Calculations on a Hf₃Al/amorphous HfSiO₄ stack with r2SCAN (remark: a learned potential made the glass) yield a vacuum work function of the separated metal slab of 3.484 eV and an unrelaxed work of adhesion of 2.482 J/m2.